First-principles data

When hexagonal MoS2(0001) with a CoSn2(100) overlayer is calculated with r²SCAN+rVV10 with HSE06 band edges (remark: this method failed a lab check: a barrier's change between two metals on one substrate), the electron barrier is 0.492 eV and the hole barrier is 0.954 eV.